Formula, Symmetry, System, Method, Remark, Magnetic moment [μB per atom], experiment
MgV2Br6, C2/m, on the lattice of MgV2Cl6, DFT-LDA, -, 0.67, -
Fe3Al, Fm-3m, +2% biaxial strain in the (001) plane, TASK, -, 1.95, unstrained Fe3Al (Fm-3m): saturation moment per atom = 1.3 μB
Co5Ti, Amm2, -, BLYP, -, 0.81, -
K2MnH5, P4/mmm, -, mBEEF, not the ground state, 0.00, -
MnBeGeSiAs4, I-4, -, BEEF-vdW, -, 0.62, -
La6CoO12, R-3, -, HSE06 hybrid DFT, -, 0.16, -
Co3CdN, Pm-3m, -, BEEF-vdW, -, 0.68, -
L12 MnPt3, Pm-3m, "+2% biaxial strain in the (111) plane, other dimensions held", DFT (PBEsol), -, 1.06, "unstrained MnPt3 (Cu3Au type, Pm-3m): saturation moment per atom = 1.03 μB (77 K)"
V3S3SeTe2, Cm, on the lattice of Mo3S3SeTe2, TASK, -, 0.33, -
Hf2CrN3, Immm, +1.5% biaxial strain in the (001) plane, DFT (PBEsol), -, 0.37, -
SmTlSe2, R-3m, -, HSE06 hybrid DFT, -, 1.30, -
In3V2NiSe6, P-62m, -, DFT (PBEsol), -, 0.21, -